Computed values

[LAK on r²SCAN geometries] amorphous InGaZnO4, O atom (bonded to 1 Ga and 2 Zn; to 1 In, 1 Ga and 2 Zn without the defect; 3.36 Å from the defect) at an O vacancy (charge +2; the missing O was bonded to 1 In, 1 Ga and 1 Zn; nearest metals In at 2.2 Å, Ga at 2.4 Å, Zn at 2.7 Å, Zn at 2.8 Å and In at 3.2 Å) (remark: such values missed their lab check; a learned potential made the glass): quadrupole coupling C_Q of ¹⁷O = 4.94 MHz